{"compound": "fluorinated wurtzite ZnO(10-10), with 11.9 F per nm²", "system": "surface Zn atom (bonded to O and 2 F, and to 2 F of the adsorbate; 2.7 Å below the adsorbate-free surface's top heavy atom) beside reacted F2 (split into 2 × F (on Zn)), coverage 0.75 per nm²", "method": "HSE06 ΔSCF on r2SCAN+rVV10 geometries", "remark": "its lab check passed, but had no case like this; the surface is metastable, as it has a lower form; its calibration, in a metal, may not carry over; other products may be lower", "Zn 2p3/2 BE (vs. E_vac of the adsorbate-free surface, one-point calibration to experiment) [eV]": 1029.29}
{"compound": "hydroxylated (0001) slab of hexagonal La2O3 (OH coverage: 10.0 nm⁻²)", "system": "Zn atom (in C2H5Zn; bonded to C, and to 3 O of the surface) of the adsorbed product of the step O-H* + ZnEt2 → O-ZnEt* + C2H6, at a coverage of 0.83/nm²", "method": "r2SCAN ΔSCF on r2SCAN+rVV10 geometries", "remark": "its lab check passed, but had no case like this; one of several forms of this termination; the surface is metastable, as it has a lower form; its calibration, in a metal, may not carry over; the product may have lower forms; a little less sure, as it converged slowly", "Zn 2p3/2 BE (vs. E_vac of the adsorbate-free surface, one-point calibration to experiment) [eV]": 1024.91}
{"compound": "AlN(0001) surface with three F atoms per four surface Al atoms", "system": "Zn atom (in C2H5Zn; bonded to C, and to 3 F of the surface) of reacted ZnEt2 (split into C2H5Zn (on F) and C2H5 (on Al)), at a coverage of 1.00/nm²", "method": "r2SCAN ΔSCF on r2SCAN+rVV10 geometries", "remark": "its lab check passed, but had no case like this; the slab has an unscreened polarization field; the slab's own field lowers the top's lines by roughly 0.55 eV against the substrate's; its calibration, in a metal, may not carry over; other products may be lower", "Zn 2p3/2 BE (vs. E_vac of the adsorbate-free surface, one-point calibration to experiment) [eV]": 1027.88}
{"compound": "hydroxylated β-Ga2O3(010), with 5.8 terminal OH and 5.8 bridging OH per nm²", "system": "Zn atom (bonded to 4 O of the surface) of the adsorbed product of the step O-H* + O-ZnEt* → (O)2Zn* + C2H6 (earlier: ZnEt2 binds at O-H and loses Et as C2H6), coverage 0.73 per nm²", "method": "HSE06 ΔSCF on r2SCAN+rVV10 geometries", "remark": "its lab check passed, but had no case like this; its calibration, in a metal, may not carry over; the product may have lower forms", "Zn 2p3/2 BE (vs. E_vac of the adsorbate-free surface, one-point calibration to experiment) [eV]": 1027.20}
{"compound": "clean amorphous Al2O3", "system": "Zn atom (in C2H5Zn; bonded to C, and to 2 O of the surface) of reacted ZnEt2 (split into C2H5Zn (on O) and C2H5 (on Al)), at a coverage of 0.90/nm²", "method": "r2SCAN ΔSCF on r2SCAN+rVV10 geometries", "remark": "its lab check passed, but had no case like this; one small patch, and a learned potential made the glass; its calibration, in a metal, may not carry over; other products may be lower", "Zn 2p3/2 BE (vs. E_vac of the adsorbate-free surface, one-point calibration to experiment) [eV]": 1027.81}
{"compound": "bare Mo(110)", "system": "Zn atom (bonded to 2 C, and to 4 Mo of the surface) of intact adsorbed ZnMe2, coverage 0.89 per nm²", "method": "r2SCAN ΔSCF on r2SCAN+rVV10 geometries", "remark": "its lab check passed, but had no case like this; its calibration, in a metal, may not carry over; at best metastable, as a reacted form is lower", "Zn 2p3/2 binding energy (referenced to the Fermi level, calibrated to one measured line) [eV]": 1021.21}
{"compound": "unpassivated germanium (100) in the p(2×2) tilted-dimer structure", "system": "Zn atom (bonded to 2 Ge of the surface) of the adsorbed product of the step ZnEt* → Zn* + Et* (earlier: ZnEt2 dissociates at its bond to Et), at a coverage of 0.78/nm²", "method": "r2SCAN ΔSCF on r2SCAN+rVV10 geometries", "remark": "its lab check passed, but had no case like this; its calibration, in a metal, may not carry over; the product may have lower forms", "Zn 2p3/2 BE (vs. E_vac of the adsorbate-free surface, one-point calibration to experiment) [eV]": 1026.99}